formula & symmetry & case & theory & remark & Fermi contact term for ⁶⁹Ga [MHz] & ⁶⁹Ga anisotropic hyperfine parameter b (A∥ = a + 2b) [MHz] \\
\hline
wurtzite GaN & P63mc & As on N's site next to Ca on Ga's site, charge 0, spin 1/2, about C3v symmetry, nucleus: Ga with 4 N at 1.96 to 1.97 Å, 3.12 Å from the atom with the most spin & PBEsol on HSE06 geometries & the isotropic part lacks core polarization & -1.62 & 0.58 \\
β-Ga$_2$O$_3$ & C2/m & complex of an In substitutional on Ga and a S substitutional on O, charge +1, spin 1/2, on the O site with 3 Ga at a mean 1.91 Å and the Ga site with 6 O at a mean 2.00 Å, about C1 symmetry, nucleus: Ga with 6 O at 1.92 to 2.06 Å, 3.17 Å from the atom with the most spin & DD-PBE0 on HSE06 geometries & this charge is never the stable one; the isotropic part lacks core polarization & -27.2 & -0.49 \\
GaAs & - & complex of a C substitutional on As and a Ga antisite on the As site, charge 0, spin 1/2, about Cs symmetry, nucleus: Ga with 3 As at 2.41 to 2.48 Å and 1 Ga at 2.52 Å, 2.52 Å from the atom with the most spin, mean of 2 alike & DD-PBE0 on HSE06 geometries & probably depends on the cell's size; the isotropic part lacks core polarization & 150 & 37.6 \\
alpha-Al$_2$O$_3$ & - & complex of a C substitutional on Al and a Ga substitutional on Al, charge +2, spin 1/2, about C1 symmetry, nucleus: Ga with 5 O at 1.81 to 2.12 Å, part of the defect, 4.26 Å from the atom with the most spin & hybrid DFT (HSE06) & the isotropic part lacks core polarization & -1.55 & 0.35 \\